β-SiC / Tersoff (force field) / energy difference ΔE with respect to the P63mc phase: 0.00 meV/atom